Computed values

[r²SCAN] VW (Cmmm): G = 81 GPa, tensile modulus = 220 GPa
[r²SCAN] LaYAu2 (Amm2): G = 20 GPa, tensile modulus = 56 GPa
[r²SCAN] Mg4Ag5In (P4/mmm): G = 27 GPa, tensile modulus = 73 GPa
[r²SCAN] La2ZnBi4 (P-4m2): G = 30 GPa, tensile modulus = 75 GPa